{"formula": "ordered Na0.5Li0.5CuO2", "sg": "P-1", "xc": "GGA-PBE", "remark": "doubtful", "orientationally averaged effective hole mass (harmonic average) [m₀]": 3.041}
{"formula": "Y2TaNbO8", "sg": "C2", "xc": "GGA-PBEsol", "orientationally averaged effective hole mass (harmonic average) [m₀]": 1.797, "polycrystalline shear modulus in the Voigt-Reuss-Hill approximation [GPa]": 72.90, "VRH-averaged elastic modulus E [GPa]": 189.8, "frequency of the highest optical mode at Γ in the computed cell [cm-1]": 802.5, "energy of mixing ΔE_mix (reference states: YNbO4 and YTaO4, both in space group C2/c) [meV atom⁻¹]": 0.089, "Poisson's ratio (Voigt–Reuss–Hill average)": 0.302}
{"formula": "ordered K0.5Rb0.5Mg2AsS", "sg": "C222", "xc": "GGA-PBE", "remark": "doubtful", "orientationally averaged effective hole mass (harmonic average) [m₀]": 1.609}
{"formula": "ordered HfSn0.5Si0.25Ge0.25O4", "sg": "P-4m2", "xc": "mBJ", "orientationally averaged effective hole mass (harmonic average) [m₀]": 1.775}
{"formula": "InAgRbCsCl6", "sg": "F-43m", "xc": "GGA-PBE", "remark": "doubtful", "orientationally averaged effective hole mass (harmonic average) [m₀]": 0.692}
{"formula": "β-PbO", "sg": "Pbcm", "case": "two-dimensional (2D) nanosheet, 2L", "xc": "r2SCAN+rVV10", "remark": "doubtful", "orientationally averaged effective hole mass (harmonic average) [m₀]": 2.542}
{"formula": "Sn3HfSi2Ge2O16", "sg": "Pmm2", "xc": "GGA-PBEsol", "orientationally averaged effective hole mass (harmonic average) [m₀]": 1.434, "energy of mixing ΔE_mix (reference states: Sn2SiGeO8 and Hf2SiGeO8, both in space group Immm) [meV atom⁻¹]": 5.163}
{"formula": "AuNa3O", "sg": "Pm-3m", "xc": "BLYP+D3(BJ)", "orientationally averaged effective hole mass (harmonic average) [m₀]": 0.605}
{"formula": "ordered Ga0.8Al0.2P", "sg": "R3m", "xc": "GGA-PBEsol", "orientationally averaged effective hole mass (harmonic average) [m₀]": 0.231, "polycrystalline shear modulus in the Voigt-Reuss-Hill approximation [GPa]": 51.69, "VRH-averaged elastic modulus E [GPa]": 129.1, "second-order elastic constant C11 [GPa]": 163.7, "second-order elastic constant C12 [GPa]": 51.55}
{"formula": "KAg2SbTe4", "sg": "I-42m", "xc": "GGA-PBEsol", "remark": "doubtful: the gap is so narrow that the bands may be inverted", "orientationally averaged effective hole mass (harmonic average) [m₀]": 0.480}
{"formula": "ordered Sn0.75Ge0.25F2", "sg": "C2", "xc": "GGA-PBE", "orientationally averaged effective hole mass (harmonic average) [m₀]": 1.914}
{"formula": "GaInS3", "sg": "R3c", "xc": "DFT-LDA", "orientationally averaged effective hole mass (harmonic average) [m₀]": 0.593, "polycrystalline shear modulus in the Voigt-Reuss-Hill approximation [GPa]": 28.30, "VRH-averaged elastic modulus E [GPa]": 77.06, "second-order elastic constant C11 [GPa]": 149.9, "second-order elastic constant C12 [GPa]": 86.35, "second-order elastic constant C13 [GPa]": 58.10}
{"formula": "ordered Sb2S1.5Se1.5", "sg": "P2/m", "case": "two-dimensional (2D) nanosheet, 2L", "xc": "PBE+D3", "orientationally averaged effective hole mass (harmonic average) [m₀]": 0.377}
{"formula": "AlGa2Zn6BN8", "sg": "P1", "xc": "DFT-LDA", "orientationally averaged effective hole mass (harmonic average) [m₀]": 1.066}
{"formula": "Ge2SiP3", "sg": "Cm", "xc": "RPBE+D3", "orientationally averaged effective hole mass (harmonic average) [m₀]": 0.270}
{"formula": "Mg3Zn3S2Se3Te", "sg": "Pm", "xc": "r²SCAN", "orientationally averaged effective hole mass (harmonic average) [m₀]": 0.483, "energy of mixing ΔE_mix (reference states: Zn6S2Se3Te and Mg6S2Se3Te, both in space group Pm) [meV atom⁻¹]": 13.63}
{"formula": "3R-MoSe2", "xc": "DFT-LDA", "orientationally averaged effective hole mass (harmonic average) [m₀]": 0.944, "experimental value": "MoSe2 (phase not stated): hole mass = 0.75 m_e (monolayer, spin-resolved, heavier of two spin-split valence bands)"}
{"formula": "ordered CdSe0.5Te0.125S0.375", "sg": "R3m", "xc": "GGA-PBE", "orientationally averaged effective hole mass (harmonic average) [m₀]": 0.180, "energy of mixing ΔE_mix (reference states: Cd2SeTe and Cd2SeS, both in space group R3m) [meV atom⁻¹]": 7.816}
{"formula": "1T-SnS2", "xc": "DFT-LDA", "orientationally averaged effective hole mass (harmonic average) [m₀]": 0.610}
{"formula": "ordered Cs0.5Na0.5F", "sg": "R-3m", "xc": "GGA-PBEsol", "remark": "doubtful", "orientationally averaged effective hole mass (harmonic average) [m₀]": 2.165}
{"formula": "Zn5S4Te", "sg": "I-4m2", "xc": "GGA-PBEsol", "orientationally averaged effective hole mass (harmonic average) [m₀]": 0.454}
{"formula": "ordered ZrSe1.5S0.5", "case": "two-dimensional (2D) nanosheet", "xc": "GFN1-xTB (tight binding)", "orientationally averaged effective hole mass (harmonic average) [m₀]": 0.439}
{"formula": "Ga4In2P3As3", "sg": "Cm", "xc": "GGA-PBE", "remark": "doubtful: the gap is so narrow that the bands may be inverted", "orientationally averaged effective hole mass (harmonic average) [m₀]": 0.062}
{"formula": "ordered Si0.5Ge1.5N2O", "sg": "P1", "xc": "WC", "remark": "doubtful", "orientationally averaged effective hole mass (harmonic average) [m₀]": 2.564}
{"formula": "ordered AcOBr0.75Cl0.25", "sg": "I4mm", "xc": "r²SCAN", "orientationally averaged effective hole mass (harmonic average) [m₀]": 0.847, "frequency of the highest optical mode at Γ in the computed cell [cm-1]": 486.0, "energy of mixing ΔE_mix (reference states: AcOCl and AcOBr, both in space group P4/nmm) [meV atom⁻¹]": 4.319}
{"formula": "ordered Ga0.6Al0.2In0.2As0.2Sb0.8", "sg": "Cm", "xc": "r²SCAN", "orientationally averaged effective hole mass (harmonic average) [m₀]": 0.087, "energy of mixing ΔE_mix (reference states: Ga3Al2AsSb4 and Ga3In2AsSb4, both in space group Cm) [meV atom⁻¹]": 0.996}
{"formula": "Mn2AsPS6", "case": "sheet", "xc": "GGA-PBEsol", "remark": "doubtful: the gap is so narrow that the bands may be inverted", "orientationally averaged effective hole mass (harmonic average) [m₀]": 9.236}
{"formula": "ordered Na0.75Li0.25H", "sg": "Pm-3m", "xc": "GGA-PBE", "orientationally averaged effective hole mass (harmonic average) [m₀]": 1.031, "polycrystalline shear modulus in the Voigt-Reuss-Hill approximation [GPa]": 21.79, "VRH-averaged elastic modulus E [GPa]": 50.65, "frequency of the highest optical mode at Γ in the computed cell [cm-1]": 903.0, "Poisson's ratio (Voigt–Reuss–Hill average)": 0.163, "longitudinal sound velocity vl (polycrystalline) [km/s]": 6.474}
{"formula": "ordered Hf0.5Zr0.25Ti0.25S2", "sg": "P2/m", "xc": "vdW-DF-C09", "orientationally averaged effective hole mass (harmonic average) [m₀]": 0.673}
{"formula": "ordered Hf0.5Zr0.5S2", "sg": "P21/m", "xc": "PBE+D3(BJ)", "orientationally averaged effective hole mass (harmonic average) [m₀]": 0.640}
{"formula": "LuYMg8Rb2Sb8", "sg": "C2/m", "xc": "GGA-PBEsol", "remark": "doubtful: the gap is so narrow that the bands may be inverted", "orientationally averaged effective hole mass (harmonic average) [m₀]": 0.183}
{"formula": "ordered SnS0.5Se0.5", "sg": "Pmc21", "case": "two-dimensional (2D) nanosheet, 2L", "xc": "rev-vdW-DF2", "orientationally averaged effective hole mass (harmonic average) [m₀]": 0.289}